DFT results

DFT-r2SCAN predicts that AlPt6Sn in P4/mmm has a closest Pt–Al contact distance of 2.74 Å, a dNN(Pt–Pt) of 2.74 Å and a closest Pt–Sn contact distance of 2.80 Å.
DFT-r2SCAN predicts that Pd8Sb2Zn in Immm has a lightness (L*) of 82, a color coordinate a* of 0.00, a b* of 5 and a CIELAB chroma C* of 5.
r2SCAN+rVV10 gives Cs2Ac2HfSe6 in C2/m a volume of 37.4 Å3/atom.
DFT-r2SCAN predicts that Ir2PSn in P21/c (remark: metallic, and in good metals electrons carry most of the heat) has a Pugh's ratio B/G of 1.57, a compressional wave velocity of 4.02 km s⁻¹, a transverse sound velocity of 2.36 km s⁻¹, a mean sound speed of 2.62 km s⁻¹, a ΘD of 304 K and a theoretical minimum κL of 0.74 W/mK.